We ran r2SCAN+rVV10 on AgIn2PS2 [I-4m2] and found that its crystallographic density Dx is 4.85 g/cc, its decomposition energy (negative if stable) is 44 meV per atom and its cohesive energy of the solid is 3.50 eV per atom.
When Sc2O2S [P63/mmc, No. 194] is calculated with r2SCAN+rVV10, the crystallographic density Dx is 3.81 g/cc, the decomposition energy (negative if stable) is -46 meV per atom and the cohesive energy of the solid is 6.83 eV per atom.